First-principles data

[PBEsol ΔSCF on r²SCAN+rVV10 geometries] bare Mo(110), C atom (in CF; bonded to F, and to 4 Mo of the surface) of reacted CF2 (split into CF (on Mo) and F (on Mo)), coverage 0.89 per nm² (remark: its lab check passed, but had no case like this; other products may be lower): core-level C 1s binding energy (from the Fermi level, calibrated to one measured line) = 284.64 eV
[r²SCAN ΔSCF on r²SCAN+rVV10 geometries] amorphous SiO2 with 4.1 OH per nm², C atom (in C4H13N2Si; bonded to 3 H and N; one of 4 alike) of the adsorbed product of the step O-H* + SiH(NMe2)3 → O-SiH(NMe2)2* + HNMe2, coverage 0.69 per nm² (remark: its lab check passed, but had no case like this; one small patch, and a learned potential made the glass; the surface is metastable, as it has a lower form; the product may have lower forms): core-level C 1s binding energy (from the vacuum level of the adsorbate-free surface, calibrated to one measured line) = 291.30 eV
[r²SCAN ΔSCF on r²SCAN+rVV10 geometries] OH-terminated amorphous Al2O3 (7.2 OH nm⁻²), C atom (bonded to H, 2 C and Hf; one of 10 alike) of intact adsorbed HfCp2Cl2, adsorbed at an areal density of 0.90/nm² (remark: its lab check passed, but had no case like this; one small patch, and a learned potential made the glass; the surface is metastable, as it has a lower form): core-level C 1s binding energy (from the vacuum level of the adsorbate-free surface, calibrated to one measured line) = 289.70 eV
[r²SCAN ΔSCF on r²SCAN+rVV10 geometries] bare RuAl(110), C atom (bonded to H, 2 C and Ru; one of 3 alike) of intact adsorbed (2,4-dimethylpentadienyl)(ethylcyclopentadienyl)ruthenium, coverage 1.00 per nm² (remark: its lab check passed, but had no case like this; partly dissociated, with a bond stretched by over 18%): core-level C 1s binding energy (from the Fermi level, calibrated to one measured line) = 284.06 eV
[RPBE ΔSCF on r²SCAN+rVV10 geometries] uncovered (110) face of tungsten, C atom (in C2H6N; bonded to 3 H and N; one of 2 alike) of the adsorbed product of the step Ti(NMe2)4 → Ti(NMe2)3* + NMe2*, adsorbed at an areal density of 0.88/nm² (remark: its lab check passed, but had no case like this; the product may have lower forms): core-level C 1s binding energy (from the Fermi level, calibrated to one measured line) = 285.30 eV
[PBEsol ΔSCF on r²SCAN+rVV10 geometries] 0.25 ML O(fcc)/Ir(111)-(2×2), C atom (bonded to 3 H and N; C-N 1.38 Å) of intact adsorbed SiMe3(NMe2), adsorbed at an areal density of 0.98/nm² (remark: its lab check passed, but had no case like this; at best metastable, as a reacted form is lower): core-level C 1s binding energy (from the Fermi level, calibrated to one measured line) = 284.71 eV
[HSE06 ΔSCF on r²SCAN+rVV10 geometries] bare (0001)-oriented β-Si3N4 surface, C atom (bonded to 3 H and C; C-C 1.48 Å) of intact adsorbed acetylacetone (enol), adsorbed at an areal density of 0.67/nm² (remark: its lab check passed, but had no case like this; the surface is metastable, as it has a lower form; at best metastable, as a reacted form is lower): core-level C 1s binding energy (from the vacuum level of the adsorbate-free surface, calibrated to one measured line) = 291.69 eV
[PBEsol ΔSCF on r²SCAN+rVV10 geometries] (2×2)-O_hcp/Ru(0001) at θ_O = 0.25, C atom (bonded to 3 F and C; one of 2 alike) of intact adsorbed hexafluoroacetylacetone (enol), adsorbed at an areal density of 0.99/nm² (remark: its lab check passed, but had no case like this): core-level C 1s binding energy (from the Fermi level, calibrated to one measured line) = 291.05 eV